Computed values

According to hybrid DFT (HSE06), In incorporated on the Hg sublattice in HgGeF₆ (R-3) (1 in 4) (remark: doubtful) has a total magnetization of the cell of 0.000 μB and a largest on-site spin moment of 0.000 μB.
According to DFT (PBEsol), the (110) surface of La2RhSn4 (Amm2) (4.8 Å film) has a vacuum work function of 3.46 eV.
According to SG4, a thin (001)-oriented layer of In₂Ag₃Au₄ (about 8 Å thick (on the ordered crystal's own axes)) (remark: doubtful) has a DOS within ~0.2 eV of E_F of 0.391 states/eV per atom.
At the vdW-DF3-opt2 level, Ta incorporated on the Zr sublattice (6-fold site) in Zr₃Sc₂C₄ (C2/m) (1 in 9) (remark: doubtful: it includes the strain energy of another functional's geometry) shows a ΔE_sub of -0.12 eV.
According to hybrid DFT (HSE06), Mg incorporated on the Ir sublattice in A15 IrTi₃ (12.5% Mg) has a DOS within ~0.4 eV of E_F of 0.896 states/eV per atom.
At the rVV10 level, a sheet of ErHCl (R-3m) (2 layers) shows a net magnetic moment μ of 0.88 μB per atom.
According to hybrid DFT (HSE06), the (110) face of AlZnCa₄ (P4/mmm) (13.0 Å film) (remark: doubtful: it includes the strain energy of another functional's geometry) has a surface energy of 0.59 J/m².
According to DFT (PBEsol), the (100) face of ordered Zr₀.₅Ti₀.₅Si₂ (Pmma) (7.2 Å film) has a DOS within ~0.2 eV of E_F of 0.443 states/eV per atom.
At the DFT (r2SCAN) level, the (101) surface of MnFeAl4 (P4/mmm) (5.6 Å film) (remark: doubtful) shows a vacuum work function of 4.34 eV.
At the DFT (r2SCAN) level, AlWV (P3m1) shows a cell length a of 4.355 angstrom, a lattice parameter c of 2.683 angstrom, a density of 9.866 g/cm^3, an average nearest-neighbor distance of 2.638 angstrom and a separation of the closest pair of atoms of 2.616 angstrom.
At the r²SCAN+D3(BJ) level, the (010) face of Bi₃PtBa (Pmn2₁) (13.1 Å film) shows a vacuum work function of 3.18 eV.
According to DFT (PBEsol), Zn₆Mg₆Ca (P6/mmm) has a DOS within ~0.4 eV of E_F of 0.315 states/eV per atom.
According to r²SCAN+rVV10, a sheet of NbS2 (P-6m2) (2 layers) has a DOS within ~0.2 eV of E_F of 0.887 states/eV per atom.
According to hybrid DFT (HSE06), Ag substituting for Hg in MgHgSi2P4 (I-4) (1 in 5) (remark: doubtful: it includes the strain energy of another functional's geometry) has a ΔE_sub of 0.94 eV.
At the DFT (r2SCAN) level, the (11-20) face of Bi₂Sn₂Cu₃Au (P3m1) (4.3 Å film) shows a surface energy of 0.59 J/m².
At the rev-vdW-DF2 level, As incorporated on the Se sublattice (site 3 of 3) in W₃TaS₅Se₃ (P1) (1 in 6) shows a DOS within ~0.4 eV of E_F of 0.411 states/eV per atom.
According to EAM (force field), Ta3Ti3WCo5 (Imm2) has a K_0 of 153 GPa.
At the MACE-MPA-0 (machine-learned potential) level, a neutral Cu vacancy in YPt2Cu (P4/mmm) (32-atom cell, from the pure elements) shows a defect formation enthalpy ΔH_f of 0.72 eV.
According to DFT (r2SCAN), Ag incorporated on the Ta sublattice in A15 SnTa₃ (1 in 24) has a cell length a of 5.292 angstrom, a mean dopant–neighbour distance over the 14 closest atoms of 3.113 angstrom and a change in average atomic volume of -0.027 %.
At the DFT (PBEsol) level, a neutral Ru vacancy in Sc3RuPd2 (P4/mmm) (24-atom cell) shows a DOS within ~0.4 eV of E_F of 0.589 states/eV per atom.
At the DFT (r2SCAN) level, the (10-10) surface of FeCo3Ni8 (P-31m) (11.0 Å film) shows a vacuum work function of 4.35 eV.
According to DFT (PBEsol), a neutral Al vacancy defect (site 3 of 3) in AlGaO₃ (Cm) (30-atom cell, from the pure elements) has a defect formation enthalpy ΔH_f of 11.65 eV.
At the DFT (PBEsol) level, Ga₂Pd₂LaBa (P-3m1) shows a ΔH_f of -0.69 eV per atom.
According to DFT (r2SCAN), La incorporated on the Ca sublattice in CaSrPI (R3m) (1 in 7) (remark: doubtful) has a total magnetization of the cell of 0.272 μB and a largest on-site spin moment of 0.028 μB.